First-principles data

hydroxylated m-HfO₂(001) slab carrying 7.6 bridging OH groups per square nanometre, reaction O-Zr(C5H5)(NMe2)2* + H2O → O-Zr(C5H5)(NMe2)(OH)* + HNMe2 (co-reactant's ligand exchange; following O-H* + ZrCp(NMe2)3 → O-Zr(C5H5)(NMe2)2* + HNMe2; the grafted Zr is bonded to two O and one OH of the surface), 1.06 nm² cell by r2SCAN+rVV10 (remark: so low a frequency is only rough) -> imaginary wavenumber of the transition state (lower limit) 131 cm^-1
amorphous In-Zn oxide (In:Zn = 1:2), In atom (bonded to 6 O; 3.65 Å from the defect) at interstitial H (charge -1; as a hydroxyl; nearest metals Zn at 2.3 Å, Zn at 2.5 Å, In at 2.6 Å, In at 2.6 Å and In at 2.8 Å) by r²SCAN (remark: such values missed their lab check, which had only other elements; a learned potential made the glass; it may ionize in a larger cell; metals trap two of the electrons, and in HSE06 such forms are almost never as stable as charge +1; includes a lasting rearrangement of the glass) -> ¹¹⁵In C_Q 102 MHz, quadrupolar asymmetry 0.47
OH/Ir(211) (methylcyclopentadienyl precoverage 1.6 nm⁻²), 1.82 nm² cell by rev-vdW-DF2 (remark: this method missed its lab check on clean surfaces) -> reaction energy of formation from gaseous H₂O and gaseous H₂ -0.62 eV
dissociation of adsorbed cyclo[CH(SiCl₃)CHCHCHCH] into adsorbed cyclo[CH(SiCl₂)CHCHCHCH] and adsorbed Cl on the Si/Ti-terminated C54-TiSi₂(131) slab (axis convention a < b < c) by harmonic transition-state theory on rev-vdW-DF2 (remark: this method missed its lab check on barriers) -> base-10 logarithm of the forward reaction rate constant in s⁻¹ at 200 °C 7.0, base-10 logarithm of the forward reaction rate constant in s⁻¹ at 300 °C 7.9, base-10 logarithm of the forward reaction rate constant in s⁻¹ at 400 °C 8.6, log10(k_rev/s⁻¹) at 300 °C, per site at unit coverages -10.9, log10 γ at 300 °C, γ = reaction probability per gas-surface collision 0.0
a-SiO₂ terminated by OH at an areal density of 4.1 nm⁻², band of the bend of OH bonded to Si (mixed with the Si-O stretch of OH bonded to Si; motion of the slab's own bonds; the 3rd highest in wavenumber of 3 such; 2 modes per cell) at the reacting site before the step O-H* + SiMe3(OMe) → O-SiMe2(OMe)* + CH4, 1.5 nm² cell by rev-vdW-DF2 (remark: not checked against measurements; one small patch, and a learned potential made the glass) -> IIR per cell (E ⊥ surface) 86 km/mol
clean GaAs(001)-c(4×4)β, reaction In(CH3)3(g) → In(CH3)2* + CH3* (dissociative adsorption) at the two atoms of one dimer (bare As and bare As), the dimer is the middle one of its block, 1.28 nm² cell by transition-state theory on RPBE//r2SCAN+rVV10 (remark: r2SCAN+rVV10 missed its lab check on barriers) -> log10 r (r in s⁻¹ per free site), from the gas phase at 1 Torr and 400 °C -12.7, log10 r (r in s⁻¹ per free site), from the gas phase at 1 Torr and 550 °C -10.4, log10 r (r in s⁻¹ per free site), from the gas phase at 1 Torr and 700 °C -8.7
cubic Si (silicon) in Fd3̄m, Ga_i at the core of the undissociated 60° dislocation, Burgers vector 1/2⟨110⟩, line along ⟨110⟩, glide plane (111), core structure: glide set, with a 5/7 ring and its core atoms paired along the line, one defect per 15.4 Å of line by dielectric-dependent r2SCAN hybrid on r2SCAN geometries (remark: the same calculation in r2SCAN missed its lab check) -> segregation energy to the dislocation for charge state +1, sign chosen so that positive means attraction 1.71 eV
hexagonal La2O3 in P-3m1, Zr on La's site next to interstitial H, charge +2, C1 symmetry, local vibrational mode: the 3rd highest of 3 found about its light atoms, a bend or wag of H across its bond to O by PBEsol at r2SCAN's lattice (remark: the structure may be metastable in r2SCAN; further local modes may be missing) -> ν_harm 955 cm^-1
the aqueous cleavage of the Si-O bond of SiF3-OSi(OH)3 (a cluster model of SiO2) by HF2⁻, 1 further explicit water, etchant at 1 mol/L, associative path by ωB97M-V/SMD//B3LYP-D4 (remark: this method missed its lab check; with so few waters the separated reactants lie too high, so the etchant seems too reactive) -> third-intermediate (adduct) electronic energy relative to the reactants at infinite separation -119.4 kJ mol⁻¹, electronic energy ΔE of transition state 4 (Si–O bond rupture) referenced to the free reactants -105.1 kJ mol⁻¹, electronic energy ΔE of the product complex referenced to the free reactants -133.6 kJ mol⁻¹
Ga-Zn-O in the amorphous phase (Ga:Zn at. ratio 5:1), O atom (bonded to 3 Ga; 2.60 Å from the defect) at an O vacancy with one H 3.9 Å away (charge -1; as H on metal; the missing O was bonded to 2 Ga and 2 Zn; the metals nearest to the vacant site are Ga at 1.4 Å, Ga at 1.7 Å, Ga at 2.1 Å, Ga at 3.0 Å and Ga at 3.6 Å) by r²SCAN (remark: such values missed their lab check; a learned potential made the glass; metals trap two of the electrons; the sign means little, as η is near 1) -> ¹⁷O NMR quadrupolar coupling parameter C_Q 4.87 MHz, quadrupolar asymmetry 0.91
the reaction CoCp(CO)2* → CoCp(CO)* + CO* on Co/Si-terminated CoSi(100) precovered with 20.5 Co per nm², 1.56 nm² cell by harmonic transition-state theory on r2SCAN+rVV10//rev-vdW-DF2 (remark: the same calculation in rev-vdW-DF2 missed its lab check on clean surfaces' barriers; the energy of spin polarization is rev-vdW-DF2's; a pose with a barely broken bond is lower; an adsorbate's ring lies on the surface, and has nearly left its metal; an adsorbed state may be short-lived; it may split as it lands; no saddle was found on the path; the slab's lower magnetic state isn't used; may be too fast, as any rise to the separated fragments isn't counted) -> base-10 logarithm of the forward reaction rate constant in s⁻¹ at 200 °C 13.0, base-10 logarithm of the forward reaction rate constant in s⁻¹ at 300 °C 13.1, base-10 logarithm of the forward reaction rate constant in s⁻¹ at 400 °C 13.1
Al₂O₃ (amorphous, bare surface), Ga atom (in C2H6Ga; bonded to 2 C, and to 2 O of the surface) of reacted GaMe3 (split into C2H6Ga (on O) and CH3 (on Al)), coverage 0.90 per nm² by PBEsol ΔSCF on r2SCAN+rVV10 geometries (remark: not checked against measurements; one small patch, and a learned potential made the glass; other products may be lower) -> shift in gallium 2p3/2 core-electron binding energy (ΔCEBE) from Ga bonded to 3 C in the free Ga(CH₃)₃ molecule -0.34 eV